Calculated properties

Q: What does transition-state theory on RPBE//r2SCAN+rVV10 give for the reaction O-H* + VOCl3 → O-VOCl2* + HCl (first ligand exchange) on hydroxyl-terminated α-Al2O3(0001), 15.3 bridging OH per nm² (1.37 nm² cell) (remark: r2SCAN+rVV10 missed its lab check on barriers; a higher saddle may lie on the way; the saddle covers only a later part of the step)?
A: The base-10 logarithm of the per-site rate (s⁻¹, per free site) of barrier crossing from the gas at 1 Torr and 400 °C is -4.3.